Calculated properties

- bare Mo(110), surface Mo atom (bonded to 10 Mo, and to Cl of the adsorbate; level with the adsorbate-free surface's top heavy atom; one of 6 alike) beside intact adsorbed WCl5, coverage 0.89 per nm²: r²SCAN on r²SCAN+rVV10 geometries (remark: at best metastable, as a reacted form is lower) Bader charge of Mo (ground state) 0.10 e, Bader charge of Mo (with the core hole, counting its charge) -0.33 e, range of the initial-state Mo 3d5/2 shifts over the like atoms (highest less lowest) 0.22 eV
- 2H-MoS₂ [P6₃/mmc], Se–vacancy complex (Se_S–V_S), 2H structure, lattice parameters fixed at measured values, net charge 0: DFT (r2SCAN) Bader charge of Mo (one atom 3.6 Å from the defect's centre) 1.08 e, Bader charge of Mo (one atom 3.7 Å from the defect's centre) 1.19 e, Bader charge of S (mean over 2 atoms 4.1 Å from the defect's centre) -0.64 e, Bader charge of S (mean over 3 atoms 4.2 Å from the defect's centre) -0.62 e, Bader charge of S (one atom 4.6 Å from the defect's centre) -0.64 e, Bader charge of S (one atom 4.8 Å from the defect's centre) -0.63 e
- hydroxylated hexagonal La2O3(0001), with 10.0 OH per nm², Mo atom (bonded to 6 F, and to O of the surface) of intact adsorbed MoF6, coverage 0.83 per nm²: r²SCAN on r²SCAN+rVV10 geometries (remark: one of several forms of this termination; the surface is metastable, as it has a lower form; a bond of the surface opens) Bader charge of Mo (ground state) 3.05 e
- an extra Mo atom in amorphous sp²-bonded BN, charge +2, mean over cells' lowest sites: DFT (r2SCAN) (remark: the glass is a bond-switching model) Bader charge of Mo 1.45 e, net spin moment 2.7 μB
- clean anatase TiO₂(101) surface, Mo atom (bonded to O and 4 Cl, and to O of the surface) of intact adsorbed MoOCl4, 0.86 nm⁻² coverage: r²SCAN on r²SCAN+rVV10 geometries (remark: partly dissociated, with a bond stretched by over 18%; at best metastable, as a reacted form is lower) Bader charge of Mo (ground state) 2.48 e
- Mo_i in amorphous Y₂Si₂O₇, defect charge +2, ensemble average over cells: DFT (r2SCAN) (remark: a learned potential made the glass) Bader charge of Mo (at the start of migration) 1.42 e, net spin moment (at the start of migration) 4 μB, distance from Mo to its nearest atom (at the start of migration) 2.05 Å, strain energy of the glass (at the start of migration) 3.42 eV
- HfC [Fm3̄m], Mo interstitial migration: DFT (r2SCAN) Bader charge of Mo (at the transition state) 0.81 e, magnetic moment of Mo (at the transition state) 0 μB, relaxation volume (at the transition state) 26.9 Å³, shortest Mo-C distance (at the transition state) 1.94 Å, shortest Mo-Hf distance (at the transition state) 2.24 Å
- ScAl [Pm3̄m], Mo diffusing by the vacancy mechanism, occupying the Al lattice site, associated with a missing Al atom: DFT (r2SCAN) Bader charge of Mo (in the lowest state) -1.64 e, magnetic moment of Mo (in the lowest state) 0 μB, relaxation volume (in the lowest state) -3.1 Å³, shortest Mo-Sc distance (in the lowest state) 2.88 Å, shortest Mo-Al distance (in the lowest state) 3.27 Å